Computed values

DFT-PBEsol run on orthorhombic UAu2Al [No. 62], La_U defect, 1 in every 8 substituted (remark: not the ground state) finished: lattice parameter a = 8.485 Å, b-axis length = 6.801 Å, lattice parameter c = 5.473 Å, average distance from the impurity site to the 13 nearest atoms = 3.238 Å, per-atom volume change ΔV/V_0 = 1.025 %
DFT-PBEsol run on rhombohedral MnFeIrAl [No. 160] (remark: doubtful) finished: electronic density of states near the Fermi level (within about 0.4 eV) = 0.688 states/eV per atom, largest local spin magnetic moment μ_spin = 2.796 μB
DFT-PBEsol run on La2Pt6PdB [R-3m], Y substituting for La, 1 in 8 finished: electronic density of states near the Fermi level (within about 0.4 eV) = 0.526 states/eV per atom
r²SCAN+rVV10 run on tetragonal WMn2Si [No. 123], Mn_Si^{0} defect, vs. pure elements, 32 atoms/cell finished: E_form = 0.79 eV
DFT-HSE06 run on monoclinic BaTa2Se6 [No. 12] finished: V/N = 30.8 Å3/atom
DFT-r2SCAN run on tetragonal SrCaO2 [No. 141] finished: enthalpy of formation = -3.10 eV atom⁻¹
DFT-PBEsol run on tetragonal Ta8Au [No. 139], (001) slab, film 6.8 angstroms in thickness finished: electronic density of states near the Fermi level (within about 0.2 eV) = 1.138 states/eV per atom
HISS run on monoclinic HfZrCoSi2 [No. 12] finished: electronic density of states near the Fermi level (within about 0.4 eV) = 0.414 states/eV per atom
DFT-PBEsol run on orthorhombic Ta3W3Mo2 [No. 38], V_Ta^{0} defect (next to 2 Mo, 2 Ta and 4 W), vs. pure elements, 32 atoms/cell finished: E_form = 4.43 eV
DFT-HSE06 run on YNiIn2 [Cmcm], (001) surface, 10.9 Å film (remark: doubtful: it includes the strain energy of another functional's geometry) finished: surface energy per unit area = 1.45 J m⁻²
DFT-HSE06 run on orthorhombic ScNi2Ge3 [No. 69], Pt_Ni defect (5-fold site), 1 in every 8 substituted finished: electronic density of states near the Fermi level (within about 0.4 eV) = 0.362 states/eV per atom
SOGGA run on rhombohedral Al5As2Sb3 [No. 160] (remark: doubtful: it includes the strain energy of another functional's geometry) finished: enthalpy of formation = -0.12 eV atom⁻¹